DFT results

Within optB88-vdW//r2SCAN+rVV10, MoO2Cl2 adsorbed on a full inhibitor layer of butanethiol (bound by BuSH → C4H9S* + ½ H2; 5.7 per nm²) on bare ruthenium(0001) (1.57 nm² of surface per supercell) (remark: not checked against measurements; it binds more strongly between the inhibitors) is found to have an adsorption energy for molecular (undissociated) adsorption, negative if favourable of -0.76 eV.
Within r2SCAN+rVV10, α-Al2O3(0001) (initially bare) at a coverage of 15.3 HF/nm² (periodic surface cell, 1.37 nm² in area) (remark: a rebuilt layer, which a real surface needn't reach; from a provisional projection) is found to have a ⟨ICOHP⟩ of intact O–Al back bonds before modification (lifted surface O bearing 1 added H) of -6.34 eV and an average ICOHP(O–Al) after modification over the back bonds that remain intact for a lifted surface O bound to 1 added H of -5.59 eV.
A Ga atom (neighbours O at 1.89, 1.97, 1.98 and 2.04 Å; H at 1.57 Å; nearest metal Zn at 2.67 Å; 1.57 Å from the defect) at interstitial H (charge -1; as H on metal; nearest metals Ga at 1.6 Å, In at 2.5 Å, In at 2.8 Å, In at 3.1 Å and Ga at 3.2 Å) in glassy InGaZnO4 was studied in HSE06 ΔSCF on r2SCAN geometries (remark: not checked against measurements; a learned potential made the glass; usually not the lowest form at this charge; without the cell's charged background, about 0.2 eV higher per unit of positive charge), where its EB(Ga 2p) − ⟨EB(Ga 2p, defect-free film)⟩ equals -0.31 eV.
Within r2SCAN+rVV10, the etch step (*O)3SiF + ClF3(g) → (*O)2SiF2 + *OClF2 (ClF3 breaking the Si-O back bond) on F-terminated α-cristobalite SiO2(101) (4.9 F nm⁻²) (simulation box with 1.63 nm² in-plane area) is found to have a Si-F distance at the transition state (a bond that the reaction forms) of 1.74 Å, a O-Cl distance at the transition state (a bond that the reaction forms) of 2.17 Å, a fluorine–chlorine separation in the transition state for the bond that breaks of 2.08 Å and a silicon–oxygen separation in the transition state for the bond that breaks of 1.80 Å.
Interstitial C in monoclinic HfO2 (P21/c) was studied in r2SCAN with HSE06 band edges (remark: a lower state may be missing; a charge may not be stable; the host's gap may be too narrow), where its trap level Et − Ev (+/2+) equals 3.32 eV, its trap depth Ec − Et (+/2+) equals 2.36 eV, its trap level Et − Ev (0/+) equals 3.54 eV and its trap depth Ec − Et (0/+) equals 2.15 eV.
The reaction MoCp2H2 → MoH(C5H5)2* + H* (MoCp2H2 = bis(cyclopentadienyl)dihydridomolybdenum) at a full inhibitor layer of acetic acid (bound by AcOH → C2H3O* + O* + ½ H2; 3.9 per nm²) on bare molybdenum(110) (1.54 nm² of surface per supercell) was studied in rev-vdW-DF2//r2SCAN+rVV10 (remark: not checked against measurements; a spectator ligand has slipped on or left its metal), where its energy change of reaction from isolated reactants to adsorbed products equals -0.23 eV.
Within r2SCAN+rVV10, a vacuum-separated ZrO2 (001) slab containing 6 cation planes and constructed from the tetragonal structure (space group P42/nmc) (H2O adsorbed on both surfaces at 3 per 26 Å² each, indexed to lattice parameters 3.6, 3.6 and 5.2 Å) (remark: not checked against measurements; the film left that phase as it relaxed, and what it became depends on the search) is found to have an excess stress per surface in the direction of the 5.08 Å cell edge (positive values tensile) of -3.16 N/m, an excess stress per surface transverse to the 5.08 Å cell edge (positive values tensile) of -2.53 N/m and an excess shear stress per face along the 5.08 Å cell edge (absolute value) of 1.18 N/m.
Within rev-vdW-DF2, the band of the bend of SiH bonded to Ge and two Si (2 modes per cell) at the reacting site before the step Si2H6(g) → Si2H5* + H* (at two bonded surface atoms (bare Ge and bare Ge)) on otherwise H-covered Si(110) (1.3 nm² cell) (remark: not checked against measurements) is found to have a surface-normal component of the infrared intensity per cell of 1.3 km/mol.
Within r2SCAN+rVV10, wurtzite AlN with Si on 12.5% of the cation sites and compensating vacancies on 4.17% of the cation sites (stress-free, one quasi-random Al40Si6N48 cell, uniform polarization reversal through the layered hexagonal structure) (remark: this method missed its lab check; real films switch at far lower fields) is found to have a forward-switching intrinsic Ec, from the steepest gradient of the energy–polarization path of 31.2 MV/cm and an Ec (intrinsic, max. path slope, backward) of 30.0 MV/cm.
Within RPBE//rev-vdW-DF2, the reaction B2* → 2 B* on Si-terminated C54-TiSi2(111) (remark: not checked against measurements; the surface itself rearranges) is found to have a surface reaction energy ΔE, each adsorbate in its own cell of 0.27 eV.
The reaction Al-N + NH3 → Al-NH2 + H-N of one molecule with one Al-N bond in AlN with an amorphous structure (at one 1.84 Å bond picked as typical, with the attacked Al bonded to 4 N, and the leaving N to 4 Al at angles of 85°, 126° and 129° to the bond, before the molecule comes) was studied in r2SCAN+rVV10 (remark: a learned potential made the glass), where its net Bader charge of the aluminum atom under attack equals 2.41 e and its net Bader charge on the departing N equals -2.40 e.
the reaction SiH3N(CH3)2* → SiH2N(CH3)2* + H* on Co/Si-terminated CoSi(100) precovered with 1.3 iPr-amd per nm² (1.56 nm² cell, iPr-amd: N,N'-diisopropylacetamidinate) was studied in harmonic transition-state theory on r2SCAN+rVV10//rev-vdW-DF2 (remark: the same calculation in rev-vdW-DF2 missed its lab check on clean surfaces' barriers; the slab's lower magnetic state isn't used; may be too fast, as any rise to the separated fragments isn't counted), where its log10 of the reactive sticking probability at 300 °C, assuming no blocking by the layer equals 0.0.